compound  space group  functional  remark  total magnetic moment per atom [μB/atom]
AgAlO2  I-42d, No. 122  r²SCAN  -  0.0
TiTa3WB5O20  I4_1md, No. 109  HSE06  -  0.0
TaCo2As3  Pn-3m, No. 224  r²SCAN+rVV10  -  0.0
ScGaSiO5  Pnma  r²SCAN  -  0.0
GaTi8N4  I4/m, No. 87  r²SCAN  -  0.0
AgBe2InTe4  I-4, No. 82  r²SCAN+rVV10  -  0.0
Ti3CrC  Pm-3m, No. 221  r²SCAN  -  0.7
Ti3BeO  Cmcm, No. 63  r²SCAN  -  0.0
Sr3SnO4  Pa-3, No. 205  r²SCAN  -  0.0
CrC3O6  C2/c, No. 15  r²SCAN+U+rVV10  -  0.0
ZnIn2GeN4  Pna21  r²SCAN  -  0.0
Ni6Pd9In  P4/mmm, No. 123  r²SCAN  the magnetic order is undecided  0.5
Mn3H2  Cmcm  r²SCAN  -  0.5
Nb2Cr4C3  P4mm, No. 99  r²SCAN  -  0.0
CoBe4Al  F-43m  r²SCAN  -  0.0
LaLuV2O6  P2_1, No. 4  r²SCAN+U  -  0.0
ZnBeSi2N4  I-4, No. 82  r²SCAN  -  0.0
TaAsTe  Immm  r²SCAN  -  0.0
Ti3Ta3Mn6Ge5Si  Amm2, No. 38  r²SCAN  -  0.9
SmCo2Be2  I4/mmm, No. 139  r²SCAN  4f moments left out  0.0
YCoMnF7  Pnma, No. 62  r²SCAN+U  -  0.2
MnRuO3  R-3, No. 148  r²SCAN+U  -  0.6
Hf2NiGe  P2_1/m, No. 11  r²SCAN  -  0.0
K2Mg3O4  Ibam, No. 72  r²SCAN+U  -  0.0